First-principles data

B2 adsorbed on θ-CuAl2(001) with Al termination by rev-vdW-DF2 (remark: this method missed its lab check) → ΔE_f [BH3(g)/H2(g) reference] -0.89 eV
aqueous cleavage of the Si-Si bond of Si(OH)-Si across the dimer of a nine-atom cage cut from Si(100) and capped with H (a cluster model of silicon) by water, 3 further explicit waters, in pure water, direct path with no adduct by ωB97M-V/C-PCM//B3LYP-D4 (remark: this method missed its lab check; the change with temperature is unreliable; a lower path may exist) → lg(k/s⁻¹) per bond from Eyring theory in pure H2O at 80 °C -0.9, lg(k/s⁻¹) per bond from Eyring theory in pure H2O at 160 °C 0.1
regular Si-O bond near the boundary between an amorphous SiO2 layer and its amorphous InGaZnO4 underlayer (model 2), 0.8 Å into the amorphous SiO2 from interface 2, total charge 0, reaction: Si-O + H2O → Si-OH + H-O by HSE06 + transition-state theory with a kT/h prefactor (remark: one path at one site in one model; an end point may not be fully relaxed; more than one step, with one saddle converged; not checked against measurements) → log10 k_f (k_f in s⁻¹, ZPE-corrected) at 125 °C -1.3, log10 k_f (k_f in s⁻¹, ZPE-corrected) at 400 °C 4.7
zinc-blende Si0.5Ge0.5 in F-43m, S-on-Si substitution (S_{Si}), an ordered alloy, net spin 0 μB at charge +2 and 1 μB at charge +1 by r2SCAN meta-GGA (remark: such values missed their lab check) → Franck–Condon relaxation energy in charge state +2 after a vertical transition from charge state +1 0.03 eV, S (q = +2, from the q = +1 geometry) 1.2, 1D effective phonon energy ħΩ, charge +2, +2/+1 CCD 26 meV, Franck–Condon relaxation energy in charge state +1 after a vertical transition from charge state +2 0.03 eV, S (q = +1, from the q = +2 geometry) 1.1, 1D effective phonon energy ħΩ, charge +1, +2/+1 CCD 27 meV
In-Ga-Zn oxide (amorphous, 3:1:2 metal atomic ratio), O atom (bonded to 2 In and 1 Zn at 1.93 to 2.13 Å), defect-free, quenched sample 3 by r2SCAN meta-GGA (remark: such values missed their lab check; a learned potential made the glass) → ¹⁷O quadrupole coupling C_Q (eQV_zz/h) 5.53 MHz, quadrupolar asymmetry parameter η_Q 0.23
4H-SiC, Na-on-Si substitution (Na_{Si}), 4H polytype, quasi-cubic (k) Si site, neutral, 3 unpaired electrons, averaged over directions by r2SCAN + T-matrix and Boltzmann transport (remark: this method missed its lab check; leaves out scattering by the defect's spin or reorientation; the change in the bonds probably reaches beyond the atoms calculated) → lattice heat conductivity for 1 × 10¹⁷ defects per cubic centimetre at room temperature 427 W/(m K), lattice component of the thermal conductivity at room temperature with 1 × 10¹⁸ defects per cm³ 410 W/(m K), k_L (300 K, defect conc. 1e19 cm⁻³) 331 W/(m K), lattice thermal conductivity κ_L (300 K, 1e20 defects/cm³) 178 W/(m K)
amorphous Ga-Zn-O with Ga:Zn = 2:1, Ga atom (neighbours O at 1.83, 1.85 and 1.89 Å; H at 1.57 Å; nearest metal Ga at 3.00 Å; 1.57 Å from the defect) at an O vacancy holding one H (charge +1; as H on metal; the missing O was bonded to 2 Ga and 2 Zn; nearest metals Ga at 1.8 Å, Zn at 2.1 Å, Ga at 2.4 Å, Zn at 2.6 Å and Ga at 3.4 Å) by r2SCAN ΔSCF (remark: not checked against measurements; a learned potential made the glass; without the cell's charged background, about 0.2 eV higher per unit of positive charge) → core-electron binding energy shift ΔCEBE of Ga 2p from the Ga mean in the defect-free film -0.09 eV
lanthanum-doped HfO2/SiO2 on (001) silicon, Si atom (bonded to 4 O at 1.59 to 1.65 Å; 2.2 Å into the amorphous SiO2 from the Si/SiO2 interface at the channel's lower face) in a stack by HSE06 hybrid DFT (remark: one small model of the interface) → IAO partial charge on Si in the ground state 1.80 e